Computed values

Compound  Symmetry  System  Method  Remark  Work function [eV]  experiment
RuAl (ruthenium aluminide)  Pm-3m  (1 1 1) surface, outer planes as cut: Al/Ru/Al/Ru at depths of 0.0/0.9/1.7/2.6 Å  RPBE//rev-vdW-DF2  not checked against measurements  4.4  -
(1 1 1) Rh$_2$Si surface  Pnma  outer planes as cut: Rh/Rh/Rh/Rh at depths of 0.0/0.1/0.3/0.5 Å, axes: 5.5 × 3.9 × 7.4 Å  optB88-vdW//rev-vdW-DF2  not checked against measurements  4.6  -
WSi$_2$ (tungsten disilicide)  I4/mmm  (1 0 3) surface, axes: 3.2 × 3.2 × 7.9 Å  r2SCAN+rVV10//rev-vdW-DF2  not checked against measurements  4.6  WSi2 (I4/mmm): work function = 4.62 eV
bare Al(111)  -  -  r2SCAN+rVV10  -  4.2  -
TiSi2  Fddd  (111) surface, outer planes as cut: Si/Si/Si/Ti at depths of 0.0/0.3/1.2/1.5 Å, axes: 4.8 × 8.3 × 8.5 Å  optB88-vdW//rev-vdW-DF2  not checked against measurements  5.1  TiSi2 (Fddd): work function = 4.1 eV
Rh(111) surface alloy with 25 at.% Zr in the outermost layer  -  -  RPBE  the added element's arrangement is assumed  4.4  -
CuAl$_2$ (copper dialuminide)  I4/mcm  (3 1 0) surface, outer planes as cut: Al/Al/Cu2/Al at depths of 0.0/0.1/0.4/0.6 Å, axes: 6.0 × 6.0 × 4.9 Å  RPBE//rev-vdW-DF2  not checked against measurements  4.3  -
Ir(111) with a quarter monolayer of N  -  -  RPBE  the added element's arrangement is assumed  5.5  -